Computed values

Ge2 Ir2 Pr1 (space group P4/nmm)
functional: DFT-r2SCAN
C11: 236 GPa
C12: 133 GPa
C13: 128 GPa
C33: 254 GPa
C44: 67.3 GPa
C66: 51.0 GPa

Ir1 Ru1 Si2 (space group Cm)
functional: DFT-r2SCAN
C46: 12.7 GPa

Ba2TiSe5 (space group P21/c)
functional: r2SCAN+rVV10
C46: -0.6 GPa

Al2 Ge1 O1 (space group I-42d)
functional: DFT-r2SCAN
remark: elastically unstable
C11: 71.6 GPa
C12: 136 GPa
C13: 75.1 GPa
C33: 180 GPa
C44: 39.3 GPa
C66: 53.4 GPa

Al5 Cu4 Ni1 (space group C2/m)
functional: DFT-r2SCAN
C46: 14.8 GPa

ScMgPd2Ga2 (space group P-3m1)
functional: DFT-r2SCAN
C11: 207 GPa
C12: 113 GPa
C13: 62.3 GPa
C33: 120 GPa
C44: 32.4 GPa
C14: 9.2 GPa

Rh6 Si4 Zr1 (space group P-6m2)
functional: DFT-r2SCAN
C11: 358 GPa
C12: 152 GPa
C13: 193 GPa
C33: 329 GPa
C44: 110 GPa

BaBi2F12 (space group P-1)
functional: r2SCAN+rVV10
C11: 52.9 GPa
C12: 16.7 GPa
C13: 18.4 GPa
C22: 53.0 GPa
C23: 19.7 GPa
C33: 47.9 GPa

Ba2Sr8Mg (space group C2/m)
functional: DFT-r2SCAN
C11: 27.0 GPa
C12: 6.1 GPa
C13: 3.1 GPa
C22: 24.4 GPa
C23: 5.9 GPa
C33: 25.8 GPa

C14H14CoN8O2 (space group P21/c)
functional: r2SCAN+rVV10
C44: 11.2 GPa
C55: 7.3 GPa
C66: 16.9 GPa
C15: -3.4 GPa
C25: -7.3 GPa
C35: -1.8 GPa

Sc3AsN (space group Cmcm)
functional: DFT-r2SCAN
C44: 88.4 GPa
C55: 95.3 GPa
C66: 91.5 GPa

Bi1 O3 Zn1 (space group P-1)
functional: DFT-r2SCAN
C24: 4.1 GPa
C25: 11.9 GPa
C26: 5.9 GPa
C34: -3.6 GPa
C35: 12.2 GPa
C36: 15.1 GPa

Al3 As1 Te3 (space group Cm)
functional: r2SCAN+rVV10
C46: 6.4 GPa

Ni6 Rh1 W1 (space group I4/mmm)
functional: DFT-r2SCAN
C11: 364 GPa
C12: 182 GPa
C13: 203 GPa
C33: 264 GPa
C44: 155 GPa
C66: 116 GPa

Ba8Pd2Pt (space group C2/m)
functional: DFT-r2SCAN
C11: 19.0 GPa
C12: 18.2 GPa
C13: 9.5 GPa
C22: 24.7 GPa
C23: 10.7 GPa
C33: 29.3 GPa

Al2 Au1 Mg3 Y3 (space group P-62m)
functional: DFT-r2SCAN
C11: 111 GPa
C12: 33.3 GPa
C13: 51.4 GPa
C33: 95.9 GPa
C44: 61.6 GPa

Pt1 U1 (space group Cmcm)
functional: DFT-r2SCAN
C44: 43.2 GPa
C55: 38.1 GPa
C66: 24.2 GPa

Ge1 P1 Sc4 Se2 (space group P2/m)
functional: DFT-r2SCAN
C11: 165 GPa
C12: 45.9 GPa
C13: 53.6 GPa
C22: 164 GPa
C23: 54.5 GPa
C33: 152 GPa

Ti3Ni2Rh2As4 (space group Pm)
functional: DFT-r2SCAN
C11: 217 GPa
C12: 115 GPa
C13: 113 GPa
C22: 224 GPa
C23: 135 GPa
C33: 264 GPa

B4 Hf1 Ta5 (space group P4/m)
functional: DFT-r2SCAN
C16: -2.5 GPa

In1 Se6 Ta3 (space group P63/mcm)
functional: r2SCAN+rVV10
C11: 140 GPa
C12: 37.9 GPa
C13: 5.4 GPa
C33: 24.3 GPa
C44: 13.4 GPa

C12H26S2 (space group P-1)
functional: r2SCAN+rVV10
C44: 16.4 GPa
C55: 12.1 GPa
C66: 4.8 GPa
C14: 2.5 GPa
C15: -0.6 GPa
C16: -1.2 GPa

Ge2 Mn1 (space group I4/mcm)
functional: DFT-r2SCAN
C11: 199 GPa
C12: 27.3 GPa
C13: 35.8 GPa
C33: 198 GPa
C44: 46.9 GPa
C66: 81.4 GPa

Co1 Rh2 (space group Cm)
functional: DFT-r2SCAN
C46: 5.2 GPa

Mo1 Ru2 V8 (space group C2/m)
functional: DFT-r2SCAN
C46: -29.6 GPa

thallium triborate (space group C2/c)
functional: DFT-r2SCAN
C11: 126 GPa
C12: 59.6 GPa
C13: 55.3 GPa
C22: 220 GPa
C23: 33.7 GPa
C33: 131 GPa

Cu1 Mn1 O1 Se1 (space group P4/nmm)
functional: DFT-r2SCAN
C11: 203 GPa
C12: 83.1 GPa
C13: 13.6 GPa
C33: 29.9 GPa
C44: 1.8 GPa
C66: 49.1 GPa

Cr1 Si1 Ta1 (space group P-62m)
functional: DFT-r2SCAN
C11: 409 GPa
C12: 150 GPa
C13: 175 GPa
C33: 345 GPa
C44: 178 GPa

Bi1 Cu1 O2 (space group Immm)
functional: DFT-r2SCAN
remark: elastically unstable
C44: 11.9 GPa
C55: -1.4 GPa
C66: 25.7 GPa

B2 Ga1 Ta5 (space group I4/mcm)
functional: DFT-r2SCAN
C11: 461 GPa
C12: 121 GPa
C13: 144 GPa
C33: 390 GPa
C44: 168 GPa
C66: 148 GPa

AuTa2Se6 (space group C2/m)
functional: r2SCAN+rVV10
C46: -4.5 GPa

Mo4 Nb1 W1 (space group C2/m)
functional: DFT-r2SCAN
C44: 98.7 GPa
C55: 121 GPa
C66: 99.7 GPa
C15: 27.3 GPa
C25: -0.6 GPa
C35: -26.1 GPa